## a single Ta adatom on Zr(0001)
DFT-PBEsol results
adatom–Zr bond length (shortest) at the most stable site: 2.62 Å
adatom z coordinate at its ground-state site, with the clean surface's topmost atom at z = 0: 1.80 Å
absolute Hirshfeld spin moment of the adatom at its most stable site: 0.82 μB